formula, case, method, remark, out-of-plane polar shift between the cation and anion sublattices at cation layer 7 [angstrom], out-of-plane polar shift between the cation and anion sublattices at cation layer 8 [angstrom]
wurtzite Al₀.₆₇Sc₀.₃₃N(0001) capacitor with short-circuited W(110) electrodes, "8 cation planes thick, ordered alloy with zigzag chains of the rarer cation, bcc W strained to fit the film, abrupt single-domain model, with 2/3 N added for each outermost cation at its top interface, polarized toward the top interface, planes counted from the interface that the polarization points away from", r2SCAN+rVV10, not checked against measurements, 0.54, 0.58